Computed values

Crystal	Space group	System	Functional	Result
niobium tantalum oxide NbTaO₄	#8	2D form, 1 layer	PBE+D3(BJ)	nearest-neighbor distance averaged over all atoms 2.026 Å; height difference Δz between the highest and lowest atoms 2.381 Å; lattice constant a 2.940 Å; unit cell dimension b 5.176 Å
titanium selenide TiSe	#62	(001)-oriented surface, 9.4 Å film	DFT (PBE)	nearest-neighbor distance averaged over all atoms 2.538 Å; separation of the film's two opposite outermost atomic planes 8.621 Å; closest atom–atom distance 2.498 Å
Ni₂GeSi	-	(100)-oriented slab, about 9 Å thick, with Pd for the outermost Ge	DFT-LDA	nearest-neighbor distance averaged over all atoms 2.277 Å; height difference Δz between the highest and lowest atoms 7.665 Å; distance from a substituent to the closest unsubstituted atom of the slab 2.441 Å
PdNi₃GeSi	#11	(010)-oriented surface, 7.5 Å film	DFT (PBE)	nearest-neighbor distance averaged over all atoms 2.357 Å; separation of the film's two opposite outermost atomic planes 6.041 Å; closest atom–atom distance 2.236 Å
zirconium sulfide ZrS	#129	(001)-oriented surface, 10.7 Å film	DFT-LDA	nearest-neighbor distance averaged over all atoms 2.541 Å; separation of the film's two opposite outermost atomic planes 8.526 Å; closest atom–atom distance 2.506 Å
niobium vanadium nitride Nb₃V₂N₅	#38	(010)-oriented surface, 14.3 Å film	DFT (PBEsol)	nearest-neighbor distance averaged over all atoms 2.100 Å; separation of the film's two opposite outermost atomic planes 12.73 Å; closest atom–atom distance 2.034 Å
zirconium boride ZrB₁₂	#225	(001)-oriented surface, 3.7 Å film	DFT (PBEsol)	nearest-neighbor distance averaged over all atoms 1.745 Å; separation of the film's two opposite outermost atomic planes 2.461 Å; closest atom–atom distance 1.646 Å
SrPb intermetallic	#63	(010)-oriented surface, 18.6 Å film	DFT (PBE)	nearest-neighbor distance averaged over all atoms 3.339 Å; separation of the film's two opposite outermost atomic planes 15.47 Å; closest atom–atom distance 3.158 Å
TiSSe	#156	2D form, 1 layer	PBE+D3(BJ)	nearest-neighbor distance averaged over all atoms 2.454 Å; height difference Δz between the highest and lowest atoms 2.986 Å; lattice constant a 3.430 Å
zirconium titanium oxide ZrTiO₄	#51	(100)-oriented surface, 9.7 Å film	DFT (PBEsol)	nearest-neighbor distance averaged over all atoms 1.937 Å; separation of the film's two opposite outermost atomic planes 8.666 Å; closest atom–atom distance 1.785 Å
AgBiOTe	P4/nmm	(100) surface, 6.1 Å film	DFT (PBEsol)	nearest-neighbor distance averaged over all atoms 2.480 Å; separation of the film's two opposite outermost atomic planes 4.619 Å; closest atom–atom distance 2.140 Å
W2MoS3Se3	Cm	sheet, 1 layer	PBE+D3(BJ)	nearest-neighbor distance averaged over all atoms 2.449 Å; height difference Δz between the highest and lowest atoms 3.438 Å; lattice constant a 3.220 Å; unit cell dimension b 16.72 Å